otherwise H-covered Si(001)-2×1, reaction GaCl3(g) → GaCl2* + Cl* (dissociative adsorption) at neighbouring atoms of two dimers in one row (bare Si and bare Si), 2.36 nm² cell by r²SCAN+rVV10 => length of the new Ga-Si bond in the product 2.38 Å, length of the new Cl-Si bond in the product 2.11 Å